Formula	Space group	Case	Theory	Remark	Result
TiTaWCo	F-43m	-	r2SCAN+rVV10	-	theoretical band gap 0.00 eV
orthorhombic ZnTi<sub>2</sub>O	Cmcm, No. 63	-	SevenNet-0 (machine-learned potential)	-	formation energy -1.33 eV per atom
tetragonal Co<sub>2</sub>DyBC	I4mm, No. 107	-	hybrid DFT (HSE06)	-	density of states within about 0.4 eV of the Fermi level 0.244 states/eV per atom; spin polarisation near the Fermi level 20.60 %; largest spin moment on one atom 5.088 μB
IrMoPt5W	Cm	superlattice, 2/2 stacking	DFT-PBEsol	-	formation energy -0.24 eV per atom
NdPt2Ge2	No. 139	-	DFT (r2SCAN)	doubtful: the cell isn't fully relaxed	density of states within about 0.4 eV of the Fermi level 1.037 states/eV per atom; spin polarisation near the Fermi level 41.48 %; largest spin moment on one atom 2.899 μB
tetragonal Cu<sub>6</sub>PtNi	I4mm, No. 107	1 + 1 superlattice	PET-OMat-S (machine-learned potential)	-	volume 12.2 Å³ per atom
triclinic KHSO<sub>3</sub>	P-1, No. 2	-	DFT (LDA)	doubtful	hole mass (harmonic mean over directions) 5.629 m_e
trigonal Ru<sub>3</sub>As<sub>2</sub>	P-3m1, No. 164	-	hybrid DFT (HSE06)	-	density of states within about 0.4 eV of the Fermi level 0.409 states/eV per atom
tetragonal Ni<sub>2</sub>Ta<sub>3</sub>	I4/mmm, No. 139	-	PET-OMat-S (machine-learned potential)	-	volume 15.3 Å³ per atom
Hf2Ga	I4/mcm	-	PET-MAD-S 1.6 (machine-learned potential)	-	formation energy -0.48 eV per atom
orthorhombic Fe<sub>2</sub>PrLaGe<sub>6</sub>	Pmn2<sub>1</sub>, No. 31	2 + 2 superlattice	DFT-PBEsol	-	density of states within about 0.4 eV of the Fermi level 1.030 states/eV per atom; spin polarisation near the Fermi level 52.86 %; largest spin moment on one atom 1.976 μB
Co4Fe2AlGa	P4/mmm	1 + 1 superlattice	DFT (LDA)	-	density of states within about 0.4 eV of the Fermi level 0.653 states/eV per atom; spin polarisation near the Fermi level -32.99 %; shear modulus (Hill average) 106.5 GPa; Young's modulus (Hill average) 276.9 GPa; largest spin moment on one atom 2.676 μB; magnetocrystalline anisotropy (positive for an easy axis) 0.002 meV/atom